First-principles data

1. tetragonal Mn2Fe2Co10NiPd (I4/mmm), +2% (001) biaxial strain, out-of-plane dimension fixed: MACE-MPA-0 (machine-learned potential) energy relative to the unstrained cell 9.173 meV/atom, mean in-plane stress, positive in tension 6.106 GPa
2. monoclinic ordered W0.75Mo0.25S1.5Te0.5 (Pm): PBE+D3(BJ) mean electron effective mass 0.60 m_e
3. rock-salt BaO: DFT (LDA) volume 20 Å³/atom
4. rhombohedral Fe2Co2Ni (R3m), +1.5% strain along the [11-20] axis, no transverse cell relaxation: SevenNet-l3i5 (machine-learned potential) energy relative to the unstrained cell 2.625 meV/atom, uniaxial stress, positive in tension 4.865 GPa
5. tetragonal TaMoCo6 (P4/mmm): SevenNet-0 (machine-learned potential) elastic constant C44 86.17 GPa
6. NaHTeO4 (P21/c), on the lattice of NaHSeO4: DFT-PBE mean electron effective mass 0.55 m_e
7. Sn2ZrTiO6 (Pmm2): DFT (LDA) mean electron effective mass 0.33 m_e
8. tetragonal TiRuIrAl (P4mm): DFT-PBEsol lattice constant a 3.037 Å, lattice constant c 5.983 Å, density 11.08 g/cm³, mean distance to the nearest neighbour 2.599 Å, shortest distance from Ti to its first shell of neighbours 2.585 Å, longest distance from Ti to its first shell of neighbours 3.075 Å
9. ε-FeSi (P213), (111)-plane biaxial strain: +0.5%: DFT-PBE lattice constant a 4.455 Å, density 6.304 g/cm³, mean distance to the nearest neighbour 2.276 Å, shortest distance from Si to its first shell of neighbours 2.268 Å, longest distance from Si to its first shell of neighbours 2.772 Å, strain normal to the (111) plane -0.253 %; vs measured: unstrained FeSi (P213): density 6.18 g/cm³; unstrained FeSi (cubic, P213): a = 4.49 Å
10. PdPtTe2 (P-3m1), at 4 GPa: SevenNet-0 (machine-learned potential) volume 22 Å³/atom
11. rhombohedral ordered AlTe0.5Se0.5 (R3m): PBE+D3(BJ) elastic constant C13 10.81 GPa, elastic constant C33 33.52 GPa, elastic constant C44 9.17 GPa, Poisson's ratio (Hill average) 0.249
12. ordered W0.5Mo0.5S2, two-dimensional (2D) nanosheet, in-plane strain: +4%, biaxial: HSE06@PBE computed band gap 1.4 eV
13. hexagonal CdCaAsCl (P-6m2): PBE+D3(BJ) volume 28 Å³/atom
14. MoSiC2 (P3m1): DFT-r2SCAN volume 11 Å³/atom
15. monoclinic IrCoCu4Al6 (P2/m), under an applied pressure of 12 GPa: DFT-PBEsol density of states within about 0.4 eV of the Fermi level 0.328 states/eV per atom
16. cubic Sr2TiSnO6 (Fm-3m), +2% (001) biaxial strain, out-of-plane dimension fixed: revTPSS computed band gap 3.1 eV
17. Bi2O2Se (R3m): DFT (LDA) computed smallest direct gap 1.238 eV
18. trigonal ordered Sn0.2Si0.8C (P3m1): PET-MAD-S 1.6 (machine-learned potential) lowest optical phonon at the zone centre (negative if imaginary) 104.0 cm⁻¹
19. tetragonal LaScAl2O6 (I-42m): DFT-PBEsol volume 10 Å³/atom
20. rhombohedral NiMn2SnO6 (R3), (0001)-plane biaxial strain: +3%: WC largest spin moment on one atom 3.959 μB
21. Zr2GeSiO8 (Cmmm): DFT-PBEsol volume 11 Å³/atom
22. monoclinic Zn3BiFeO6 (Cm): PBE+U formation energy -1.7 eV/atom
23. Mn2FeNi (P4/mmm), +0.5% biaxial strain in the (100) plane: DFT-PBE (remark: doubtful) density of states within about 0.2 eV of the Fermi level 1.481 states/eV per atom, mean Fermi velocity 2.518 10⁵ m/s, energy relative to the unstrained cell 0.564 meV/atom, mean in-plane stress, positive in tension 1.897 GPa
24. trigonal ordered Hf0.25Zr0.5Ti0.25S2 (P3m1): TPSS computed smallest direct gap 0.547 eV
25. orthorhombic PbHgSSe (Pmm2): DFT-PBE (remark: doubtful: the gap is so narrow that the bands may be inverted) mean electron effective mass 0.25 m_e
26. monoclinic PtCu4Al5 (C2/m): PET-OMat-S (machine-learned potential) (remark: without LO-TO splitting) highest zone-center phonon frequency 369 cm-1
27. monoclinic Ba2MnO3 (C2/c): PBE+U lattice constant a 5.992 Å, lattice constant b 11.64 Å, lattice constant c 12.73 Å, β of the conventional cell 93.60 °
28. hexagonal TlSe (P63/mmc), (0001)-plane biaxial strain: +1%: PET-OMAD-S (machine-learned potential) energy relative to the unstrained cell 1.254 meV/atom, mean in-plane stress, positive in tension 0.598 GPa
29. orthorhombic Hf3O8 (Cmmm): DFT (LDA) formation energy -2.8 eV/atom
30. Fe2IrNi5 (I4/mmm), at 8 GPa: DFT-PBE volume 11 Å³/atom
31. tetragonal Cu3Al (P4/mmm), -4.5% strain along the [001] axis, no transverse cell relaxation: EAM (force field) lowest optical phonon at the zone centre (negative if imaginary) 171.5 cm⁻¹
32. cubic LiCr4Co3O12 (Im-3): PBE+U lattice constant a 7.345 Å